Computed values

compound, system, theory, remark, average length of the stretching bonds [Å]
α-cristobalite SiO2(101) slab bearing 4.9 single silanols (≡Si-OH) per square nanometer of surface, "band of the O-H stretch of OH bonded to Zr (one mode per cell) at the reacting site after the step Zr-O-H* + Hf(NMe2)4 → Zr-O-Hf(NMe2)3* + HNMe2 (earlier: ZrCl4 binds at O-H and loses Cl as HCl, then H2O replaces the grafted group's Cl with OH, releasing HCl (three times)), lateral cell size 1.6 nm²", rev-vdW-DF2, the product may have lower forms, 0.969